Simulation summary

Compound & Space group & Functional & Result \\
\hline
VCo₂Pt₆ & C2/m, #12 & r2SCAN meta-GGA & states at Fermi level with spin-orbit coupling 0.75 per eV per atom; cohesive energy with spin-orbit coupling 5.24 eV/atom \\
Nb₂PtGa₃ & P6₃/mmc, #194 & r2SCAN meta-GGA & states at Fermi level with spin-orbit coupling 0.25 per eV per atom \\
WMoTe2S2 & P-6m2 & r2SCAN+rVV10 & states at Fermi level with spin-orbit coupling 0.07 per eV per atom \\
Ta2Nb3Al & Cmmm & r2SCAN meta-GGA & states at Fermi level with spin-orbit coupling 1.03 per eV per atom; cohesive energy with spin-orbit coupling 6.39 eV/atom \\
BaPt2Ga & R-3m & r2SCAN meta-GGA & states at Fermi level with spin-orbit coupling 0.48 per eV per atom \\
Ba₃Ir₂Ga₃ & Cmcm, #63 & r2SCAN meta-GGA & states at Fermi level with spin-orbit coupling 0.59 per eV per atom \\
MgInSn2 & P4/mmm & r2SCAN meta-GGA & states at Fermi level with spin-orbit coupling 0.46 per eV per atom \\
ordered CoSb₀.₇₅As₀.₂₅ & Pmm2, #25 & r2SCAN meta-GGA & states at Fermi level with spin-orbit coupling 0.49 per eV per atom \\